When As2 He1 O3 in Fd3̄m is calculated with r2SCAN+rVV10, the n(As 4s) per atom summed over filled states is 1.4, the occupied As 4s band center relative to the valence band maximum is -6.42 eV, the n(As 4p) per atom summed over filled states is 1.7, the occupied As 4p band center relative to the valence band maximum is -3.03 eV, the n(O 2p) per atom summed over filled states is 5.0 and the occupied O 2p band center relative to the valence band maximum is -2.73 eV.

We ran DFT-r2SCAN on PtSbSe in P213 and found that its n(Pt 5d) per atom summed over filled states is 8.9, its platinum 5d band centre (filled states only, Fermi level at zero) is -4.08 eV, its n(Sb 5s) per atom summed over filled states is 1.8, its antimony 5s band centre (filled states only, Fermi level at zero) is -9.91 eV, its n(Sb 5p) per atom summed over filled states is 2.9 and its antimony 5p band centre (filled states only, Fermi level at zero) is -4.42 eV.

When Ge3 Pd1 Y1 in Cmmm is calculated with DFT-r2SCAN, the n(Ge 4p) per atom summed over filled states is 2.8 and the germanium 4p band centre (filled states only, Fermi level at zero) is -3.67 eV.

We ran r2SCAN+rVV10 on C15H17F2NO2 in P21 and found that its n(N 2p) per atom summed over filled states is 3.5, its occupied N 2p band center relative to the valence band maximum is -4.02 eV, its n(F 2p) per atom summed over filled states is 5.2 and its occupied F 2p band center relative to the valence band maximum is -6.90 eV.

When Ac1 Li1 O4 Si1 in Pnma is calculated with DFT-r2SCAN, the n(Ac 6d) per atom summed over filled states is 1.0, the occupied Ac 6d band center relative to the valence band maximum is -2.47 eV, the n(Ac 5f) per atom summed over filled states is 0.4, the occupied Ac 5f band center relative to the valence band maximum is -1.94 eV, the n(Si 3p) per atom summed over filled states is 0.9 and the occupied Si 3p band center relative to the valence band maximum is -3.47 eV.

When Ge2 La6 Mg1 S14 in P3 is calculated with DFT-r2SCAN, the n(S 3p) per atom summed over filled states is 4.7 and the occupied S 3p band center relative to the valence band maximum is -1.97 eV.

We ran DFT-r2SCAN on C1 N2 O2 Sm2 in P3̄m1 and found that its n(Sm 5d) per atom summed over filled states is 1.3, its occupied Sm 5d band center relative to the valence band maximum is -2.70 eV, its n(C 2p) per atom summed over filled states is 1.9, its occupied C 2p band center relative to the valence band maximum is -4.48 eV, its n(O 2p) per atom summed over filled states is 4.8 and its occupied O 2p band center relative to the valence band maximum is -1.97 eV.

When Pd1 Pt1 Rh1 Sn1 in Pmmm is calculated with DFT-r2SCAN, the n(Rh 4d) per atom summed over filled states is 8.4, the rhodium 4d band centre (filled states only, Fermi level at zero) is -2.15 eV, the n(Pd 4d) per atom summed over filled states is 9.2, the palladium 4d band centre (filled states only, Fermi level at zero) is -3.09 eV, the n(Pt 5d) per atom summed over filled states is 9.0 and the platinum 5d band centre (filled states only, Fermi level at zero) is -3.24 eV.

When C₂H₂₀GaNO₁₄S₂ in P2₁ is calculated with r2SCAN+rVV10, the n(N 2p) per atom summed over filled states is 3.5, the occupied N 2p band center relative to the valence band maximum is -6.44 eV, the n(H 1s) per atom summed over filled states is 0.5, the occupied H 1s band center relative to the valence band maximum is -6.05 eV, the n(Ga 4s) per atom summed over filled states is 0.5 and the occupied Ga 4s band center relative to the valence band maximum is -7.71 eV.

We ran DFT-r2SCAN on La1 Ni1 Pd1 Zn1 in R3m and found that its n(Pd 4d) per atom summed over filled states is 9.4, its palladium 4d band centre (filled states only, Fermi level at zero) is -3.46 eV, its n(Zn 3d) per atom summed over filled states is 10 and its zinc 3d band centre (filled states only, Fermi level at zero) is -7.30 eV.

We ran DFT-r2SCAN on Ga2 Ir1 Ni2 Rh1 Ti2 in P4̄m2 and found that its n(Ir 5d) per atom summed over filled states is 8.0, its occupied Ir 5d band center relative to the valence band maximum is -3.67 eV, its n(Ga 4s) per atom summed over filled states is 1.2, its occupied Ga 4s band center relative to the valence band maximum is -7.94 eV, its n(Ga 4p) per atom summed over filled states is 2.6 and its occupied Ga 4p band center relative to the valence band maximum is -4.07 eV.

When Ca3Zn3Al in Cmcm is calculated with DFT-r2SCAN, the n(Zn 3d) per atom summed over filled states is 10, the zinc 3d band centre (filled states only, Fermi level at zero) is -7.41 eV, the n(Al 3p) per atom summed over filled states is 3.7 and the aluminum 3p band centre (filled states only, Fermi level at zero) is -1.98 eV.